detailed balance with unit sticking on optB88-vdW//rev-vdW-DF2 predicts that Ru(tmm)(CO)3 adsorbed on Ru(10-11) (tmm: trimethylenemethane) (remark: the same calculation in rev-vdW-DF2 missed its lab check on binding energies) has a log10 k_des(200 °C) in s⁻¹ of -24.0, a log10 k_des(300 °C) in s⁻¹ of -16.4 and a log10 k_des(400 °C) in s⁻¹ of -11.2.

rev-vdW-DF2//r2SCAN+rVV10 gives AlCl3 on fluorinated anatase TiO2(101) (5.2 terminal and 5.2 bridging F per nm²) (molecular adsorption, coverage 0.86 nm⁻²) (remark: not checked against measurements; counts from the monomer, though the vapour can be largely dimers) a ΔE_ads (negative means binding) of -0.76 eV.

PBEsol ΔSCF on r2SCAN+rVV10 geometries gives an F atom (bonded to Al of the surface) of reacted HF (split into F (on Al) and H (on N)) on bare AlN(10-10) surface (adsorbed at a surface density of 1.08 × 10¹⁴ per cm²) (remark: its lab check passed, but had no case like this; other products may be lower) a F 1s core-electron binding energy (CEBE) from the adsorbate-free substrate's vacuum level on a scale anchored to one measured line of 689.29 eV.

PBEsol on r2SCAN geometries predicts that Ru interstitial migration in TiB2 (space group P6/mmm) (remark: not checked against measurements) has an E_m in the (001) plane of 0.28 eV and a barrier to long-range 3D migration of 1.81 eV.

RPBE//rev-vdW-DF2 gives *AlH(CH3)2Cl → *AlH(CH3)Cl + *CH3 on the Al-terminated (100) facet of RuAl (remark: this method puts whole depositions too far uphill) a reaction energy E_rxn, non-interacting separate adsorbates of -0.28 eV.

ωB97M-V//ωB97X-D3(BJ) gives gaseous ZrF2(NMe2) (name: (dimethylamido)difluorozirconium) (remark: not checked against measurements) a VIE of 6.80 eV, an adiabatic ionisation energy of 6.66 eV, an EA (vertical) of 0.49 eV, an electron affinity (adiabatic) of 0.57 eV and a VDE of the anion of 0.59 eV.

HSE06 on r2SCAN geometries predicts that an O atom (neighbours Ga at 1.81 Å (which has 4 O), Ga at 1.90 Å (3 O), Ga at 1.97 Å (5 O); 3.77 Å from the defect) at an O vacancy holding one H (charge 0; as H on metal; the missing O was bonded to 3 Ga; nearest metals Ga at 1.8 Å, Ga at 1.9 Å, Ga at 2.8 Å, Ga at 2.9 Å and Zn at 3.4 Å) in amorphous gallium zinc oxide with an atomic Ga:Zn ratio of 5:1 (remark: a learned potential made the glass; the structure isn't a minimum in HSE06; this form is never the stable one in HSE06) has an atomic s spin population ρ_s in the PAW sphere of 0.010 electrons and an atomic p spin population (PAW sphere) of 0.077 electrons.

r2SCAN+rVV10 predicts that a substrate-free HfO2 film with a thickness of 7 cation layers, cut parallel to the (011) plane of the polar Pca21 crystal (c as the polar axis, unpassivated) (remark: not checked against measurements; it may have no barrier to the lower form; only metastable) has a mean cation q_Bader (cation layer 7 from the +P face) of 2.61 e.